Simulation summary

1. SnGe3Si8 (space group P1): r²SCAN (remark: doubtful: it includes the strain energy of another functional's geometry) GeSi₂–SnSi₂ mixing energy (C2/m endmembers as reference) 9.809 meV per atom